Simulation summary

Calculations on TmIr (Pm-3m) with DFT (r2SCAN) yield a net transport spin polarization along the majority-spin direction of 0.00 %, a smallest principal plasma frequency of 3.98 eV, an ωp (maximum over directions) of 3.98 eV, a resistivity × mean free path (ρλ) of 25.0 10⁻¹⁶ Ω m², a product of bulk resistivity and mean free path along the most favourable axis of 25.0 10⁻¹⁶ Ω m² and a (ρλ)_max (worst axis) of 25.0 10⁻¹⁶ Ω m².
With DFT (r2SCAN), we obtain for CsCl-type AlRh a net transport spin polarization along the majority-spin direction of 0.00 %, a smallest principal plasma frequency of 5.06 eV, an ωp (maximum over directions) of 5.06 eV, a resistivity × mean free path (ρλ) of 17.2 10⁻¹⁶ Ω m², a product of bulk resistivity and mean free path along the most favourable axis of 17.2 10⁻¹⁶ Ω m² and a (ρλ)_max (worst axis) of 17.2 10⁻¹⁶ Ω m².
Calculations on ScCoSi (Pnma) with DFT (r2SCAN) yield a net transport spin polarization along the majority-spin direction of 0.00 %, a smallest principal plasma frequency of 1.14 eV, an ωp (maximum over directions) of 1.52 eV, a resistivity × mean free path (ρλ) of 53.4 10⁻¹⁶ Ω m², a product of bulk resistivity and mean free path along the most favourable axis of 41.6 10⁻¹⁶ Ω m² and a (ρλ)_max (worst axis) of 71.6 10⁻¹⁶ Ω m².
Calculations on gamma-Ni₃₁Si₁₂ with DFT (r2SCAN) yield a net transport spin polarization along the majority-spin direction of 0.00 %, a smallest principal plasma frequency of 1.70 eV, an ωp (maximum over directions) of 1.98 eV, a resistivity × mean free path (ρλ) of 23.8 10⁻¹⁶ Ω m², a product of bulk resistivity and mean free path along the most favourable axis of 21.6 10⁻¹⁶ Ω m² and a (ρλ)_max (worst axis) of 29.9 10⁻¹⁶ Ω m².
With DFT (r2SCAN), we obtain for Al₄Co (Cmmm) a net transport spin polarization along the majority-spin direction of 0.00 %, a smallest principal plasma frequency of 3.62 eV, an ωp (maximum over directions) of 5.84 eV, a resistivity × mean free path (ρλ) of 18.5 10⁻¹⁶ Ω m², a product of bulk resistivity and mean free path along the most favourable axis of 13.2 10⁻¹⁶ Ω m² and a (ρλ)_max (worst axis) of 26.3 10⁻¹⁶ Ω m².
With DFT (r2SCAN), we obtain for AcAl₂ (Imma) a net transport spin polarization along the majority-spin direction of 0.00 %, a smallest principal plasma frequency of 2.71 eV, an ωp (maximum over directions) of 3.08 eV, a resistivity × mean free path (ρλ) of 26.5 10⁻¹⁶ Ω m², a product of bulk resistivity and mean free path along the most favourable axis of 25.1 10⁻¹⁶ Ω m² and a (ρλ)_max (worst axis) of 27.9 10⁻¹⁶ Ω m².
With DFT (r2SCAN), we obtain for Al₃Hf₂Mo (R3̄m) a net transport spin polarization along the majority-spin direction of 0.00 %, a smallest principal plasma frequency of 3.25 eV, an ωp (maximum over directions) of 4.75 eV, a resistivity × mean free path (ρλ) of 14.7 10⁻¹⁶ Ω m², a product of bulk resistivity and mean free path along the most favourable axis of 10.3 10⁻¹⁶ Ω m² and a (ρλ)_max (worst axis) of 18.8 10⁻¹⁶ Ω m².
Calculations on Ni₂₅Si₉ (P3̄) with DFT (r2SCAN) yield a net transport spin polarization along the majority-spin direction of 0.00 %, a smallest principal plasma frequency of 2.00 eV, an ωp (maximum over directions) of 2.47 eV, a resistivity × mean free path (ρλ) of 19.6 10⁻¹⁶ Ω m², a product of bulk resistivity and mean free path along the most favourable axis of 17.7 10⁻¹⁶ Ω m² and a (ρλ)_max (worst axis) of 25.2 10⁻¹⁶ Ω m².